Calculated properties

At the HISS+SOC level, LiLu2NbO6 [P21/c] (-1.6% biaxial strain parallel to (010)) shows a theoretical Eg of 6.03 eV.
According to SOGGA, Co2Cu5Al [R-3m] has a magnetic moment of 0.38 μ_B/atom.
At the PBEsol+DMFT level, RuTi2O6 [P312] (-0.75% biaxial strain parallel to (0001)) shows a theoretical Eg of 0.00 eV.
At the MACE-MPA-0 (machine-learned potential) level, CoCu [R-3m] (at a pressure of 2 GPa) shows a H − H(P3m1) of 73.91 meV per atom.
According to WC, an atomically thin sheet of ordered In0.5Ga0.5S0.5Se0.5 (in-plane εxx = εyy = +1.5%) has a harmonic mean of the directional hole effective masses of 0.587 m0.
According to DFT-PBEsol, RuCoCuAl [P4mm] (+2.25% shear, axes [001] and [110]) has a N(E) within ~0.2 eV of EF of 1.170 states/eV per atom, a mean carrier speed at the Fermi energy of 2.587 10⁵ m/s, a spin polarisation near the Fermi level of -38.61 %, a largest on-site spin moment of 1.062 Bohr magnetons, an energy relative to the unstrained structure of 2.892 meV per atom and a shear stress σs of 3.416 GPa.
According to WC, NaAuTe2 [C2/m] (remark: doubtful: it relaxed to a cell whose proportions differ from the given one's by over 8%) has an atomic volume of 31.0 Å3/atom.
At the DFT-PBEsol level, NbW6Al [P4/mmm] shows an atomic volume of 15.8 Å3/atom.
At the vdW-DF-C09 level, LiFeC2O6 [R-3] (remark: not the ground state) shows a magnetic moment of 0.50 μ_B/atom.
According to DFT-HSE06, BaZrF6 [Fm-3m] (-2.25% biaxial strain parallel to (110)) has a theoretical lowest direct band-gap energy E_dir of 9.151 eV, a median of the optical transition energies of 14.88 eV, an energy relative to the unstrained structure of 6.265 meV per atom and a direction-averaged in-plane stress σip (positive for tension) of -1.666 GPa.
According to PET-MAD-S 1.6 (machine-learned potential), Na2AlF6 [P-3m1] (at 15 GPa) has a stiffness matrix element C11 of 169.0 GPa, a stiffness matrix element C12 of 92.88 GPa, a stiffness matrix element C13 of 91.28 GPa, a stiffness matrix element C33 of 150.9 GPa and a stiffness matrix element C44 of -4.52 GPa.
According to MACE-MPA-0 (machine-learned potential), YIn2Ga2Sb5 [Immm] has a formation energy per atom of -0.12 eV atom⁻¹.
According to rigid-ion Morse (force field), Sr4MgO5 [I4/m] has a bulk elastic modulus of 82 GPa.
According to LMBJ, MgGeO3 [P21/m] (remark: doubtful) has a harmonic mean of the directional hole effective masses of 4.275 m0.
At the DFT-r2SCAN level, Ta2MnFeIr2Al2 [P-4m2] shows a N(E) within ~0.2 eV of EF of 0.151 states/eV per atom, a spin polarisation near the Fermi level of 92.34 %, a G_VRH of 119.3 GPa, a Hill Young's modulus EH of 307.7 GPa, a stiffness matrix element C11 of 412.7 GPa and a stiffness matrix element C12 of 138.7 GPa.
According to DFT-r2SCAN, KTlCl4 [I41/a] (+4.5% biaxial (100) strain at constant perpendicular cell length) has an energy relative to the unstrained structure of 8.857 meV per atom and a direction-averaged in-plane stress σip (positive for tension) of 1.051 GPa.